triclinic Nb$_2$AgCl$_{12}$ (P$\bar{1}$, No. 2) was studied in r2SCAN+D3(BJ)-ATM (remark: doubtful: the average over energy may be far from the value at the Fermi level itself, and can even change the other way), where its density of states N(E) averaged over approximately E$_F$ ± 0.4 eV equals 0.195 states/eV per atom.
Within r2SCAN+D3(BJ), Sc2TiZnN (P4/mmm) is found to have a density of states N(E) averaged over approximately E$_F$ ± 0.4 eV of 0.488 states/eV per atom.
monoclinic MgHfAs$_2$ (C2/m, No. 12) was studied in optB88-vdW, where its density of states N(E) averaged over approximately E$_F$ ± 0.4 eV equals 0.195 states/eV per atom.
tetragonal CoNiGa$_2$ (P4/mmm, No. 123) was studied in rev-vdW-DF2, where its density of states N(E) averaged over approximately E$_F$ ± 0.4 eV equals 0.573 states/eV per atom, its spin polarization P close to the Fermi level equals -9.02 % and its maximum spin magnetic moment on a single atom equals 0.598 μ_B.
Within HSE06, hexagonal ZnTa$_3$B$_8$ (P6/mmm, No. 191) is found to have a density of states N(E) averaged over approximately E$_F$ ± 0.4 eV of 0.204 states/eV per atom.
Within HISS, hexagonal HfTa$_2$Ti$_3$N$_6$ (P$\bar{6}$m2, No. 187) is found to have a density of states N(E) averaged over approximately E$_F$ ± 0.4 eV of 0.265 states/eV per atom.
monoclinic Mg$_4$PtAu$_3$Ga$_2$ (C2, No. 5) was studied in r2SCAN, where its density of states N(E) averaged over approximately E$_F$ ± 0.4 eV equals 0.310 states/eV per atom, its ω$_{max}$(Γ) of the simulation cell equals 281.1 cm^-1 and its energy relative to the composition-weighted average of Mg$_2$Pt$_2$Ga and Mg$_2$Au$_2$Ga in their Immm forms equals -0.311 meV per atom.
NbPt3 (Fmmm) was studied in HSE06, where its density of states N(E) averaged over approximately E$_F$ ± 0.4 eV equals 0.360 states/eV per atom and its ω$_{max}$(Γ) of the simulation cell equals 182.4 cm^-1.
cubic In$_4$Co$_4$BiSb$_3$ (P$\bar{4}$3m, No. 215) ([110] axis strained uniaxially by +2%) was studied in HSE06, where its density of states N(E) averaged over approximately E$_F$ ± 0.4 eV equals 0.537 states/eV per atom, its strain-induced change in total energy equals 1.212 meV per atom and its uniaxial stress (tension positive) equals 1.211 GPa.
tetragonal Zr$_8$SiGe$_3$ (P422, No. 89) was studied in r2SCAN, where its density of states N(E) averaged over approximately E$_F$ ± 0.4 eV equals 0.491 states/eV per atom, its ω$_{max}$(Γ) of the simulation cell equals 319.2 cm^-1 and its energy relative to the composition-weighted average of Zr$_2$Si and Zr$_2$Ge in their I4/mcm forms equals 1.208 meV per atom.
Hf3ZrTi2N6 (P-6m2) was studied in HSE06, where its density of states N(E) averaged over approximately E$_F$ ± 0.4 eV equals 0.216 states/eV per atom.
Within PBEsol, tetragonal Ca$_3$Sc$_2$O$_7$ (I4/mmm, No. 139) is found to have a density of states N(E) averaged over approximately E$_F$ ± 0.4 eV of 0.839 states/eV per atom.
Within MS-B86bl, orthorhombic ScAgGa (Imm2, No. 44) is found to have a density of states N(E) averaged over approximately E$_F$ ± 0.4 eV of 0.546 states/eV per atom.
hexagonal Ba$_2$CuAu (P6$_3$/mmc, No. 194) was studied in PBEsol, where its density of states N(E) averaged over approximately E$_F$ ± 0.4 eV equals 0.762 states/eV per atom, its Voigt–Reuss–Hill shear modulus equals 8.36 GPa, its VRH Young's modulus equals 21.95 GPa, its elastic stiffness coefficient c$_{11}$ equals 47.82 GPa, its elastic stiffness coefficient c$_{12}$ equals 21.55 GPa and its elastic stiffness coefficient c$_{13}$ equals 9.23 GPa.
Within OFR2, orthorhombic LiMgAu$_2$ (Cmmm, No. 65) is found to have a density of states N(E) averaged over approximately E$_F$ ± 0.4 eV of 0.266 states/eV per atom.
Within PBEsol, monoclinic Ba$_3$Rh$_6$Zn$_2$Cd (C2/m, No. 12) (remark: doubtful: it relaxed to a cell whose proportions differ from the given one's by over 8%) is found to have a density of states N(E) averaged over approximately E$_F$ ± 0.4 eV of 0.751 states/eV per atom, a Voigt–Reuss–Hill shear modulus of 29.92 GPa, a VRH Young's modulus of 79.53 GPa, an ω$_{max}$(Γ) of the simulation cell of 239.1 cm^-1, an energy relative to the composition-weighted average of BaRh$_2$Zn and BaRh$_2$Cd in their R$\bar{3}$m forms of 7.989 meV per atom and a ν$_{VRH}$ of 0.329.
orthorhombic ZrTi$_3$N$_2$ (Imma, No. 74) was studied in optB86b-vdW, where its density of states N(E) averaged over approximately E$_F$ ± 0.4 eV equals 0.551 states/eV per atom.
monoclinic Ni$_2$MnCu (C2/c, No. 15) was studied in HSE06 (remark: not the ground state), where its density of states N(E) averaged over approximately E$_F$ ± 0.4 eV equals 0.333 states/eV per atom, its spin polarization P close to the Fermi level equals -30.52 %, its ω$_{max}$(Γ) of the simulation cell equals 321.6 cm^-1 and its maximum spin magnetic moment on a single atom equals 4.160 μ_B.
Within vdW-DF-C09, Ba3Sr5Pb16 (Pm) is found to have a density of states N(E) averaged over approximately E$_F$ ± 0.4 eV of 0.456 states/eV per atom.
trigonal Sn$_4$Cd$_2$SeTe$_5$ (P3m1, No. 156) was studied in TASK, where its density of states N(E) averaged over approximately E$_F$ ± 0.4 eV equals 0.077 states/eV per atom.
tetragonal Ti$_3$AlN (P4/mbm, No. 127) (lattice parameters set to Ti$_3$GaN values) was studied in r2SCAN, where its density of states N(E) averaged over approximately E$_F$ ± 0.4 eV equals 0.721 states/eV per atom.
Within r2SCAN+SOC, LuHfPd2 (Pm) is found to have a density of states N(E) averaged over approximately E$_F$ ± 0.4 eV of 0.567 states/eV per atom.
orthorhombic HfVZnGa (F222, No. 22) was studied in HSE06, where its density of states N(E) averaged over approximately E$_F$ ± 0.4 eV equals 0.456 states/eV per atom.
Within r2SCAN, monoclinic BaHfSb$_2$ (C2/m, No. 12) is found to have a density of states N(E) averaged over approximately E$_F$ ± 0.4 eV of 0.200 states/eV per atom and an ω$_{max}$(Γ) of the simulation cell of 143.9 cm^-1.
tetragonal Sc$_3$CoRuNi (I4/mmm, No. 139) was studied in LDA, where its density of states N(E) averaged over approximately E$_F$ ± 0.4 eV equals 0.491 states/eV per atom.
trigonal V$_3$Ta$_2$NbC$_6$ (P$\bar{3}$m1, No. 164) was studied in mBEEF, where its density of states N(E) averaged over approximately E$_F$ ± 0.4 eV equals 0.425 states/eV per atom.
Within PBEsol, trigonal Sr$_3$Ag$_2$Sn$_2$P$_4$ (P$\bar{3}$m1, No. 164) (lattice parameters set to Sr$_3$Ag$_2$Zn$_2$P$_4$ values) is found to have a density of states N(E) averaged over approximately E$_F$ ± 0.4 eV of 0.200 states/eV per atom.
Within r2SCAN+rVV10, rhombohedral ScMnFe$_3$Co (R3m, No. 160) is found to have a density of states N(E) averaged over approximately E$_F$ ± 0.4 eV of 0.812 states/eV per atom, a spin polarization P close to the Fermi level of -52.45 %, a maximum spin magnetic moment on a single atom of 3.731 μ_B and an energy relative to the composition-weighted average of ScMnFe$_4$ and ScMnCo$_4$ in their F$\bar{4}$3m forms of -66.50 meV per atom.
tetragonal CdHgSnSiBi$_4$ (I$\bar{4}$, No. 82) was studied in MS0, where its density of states N(E) averaged over approximately E$_F$ ± 0.4 eV equals 0.181 states/eV per atom.
monoclinic Ti$_5$Pb (P2/m, No. 10) was studied in LDA, where its density of states N(E) averaged over approximately E$_F$ ± 0.4 eV equals 1.329 states/eV per atom.
Within mBEEF, TiV2Co6Sn3 (Immm) is found to have a density of states N(E) averaged over approximately E$_F$ ± 0.4 eV of 0.343 states/eV per atom, a spin polarization P close to the Fermi level of 95.47 % and a maximum spin magnetic moment on a single atom of 1.204 μ_B.
Within PBEsol, Y6AlGaSe4 (C2/m) (+1% biaxial strain in the (001) plane) is found to have a density of states N(E) averaged over approximately E$_F$ ± 0.4 eV of 0.282 states/eV per atom, a strain-induced change in total energy of 1.611 meV per atom and a half-trace of the in-plane stress tensor (compression negative) of 1.032 GPa.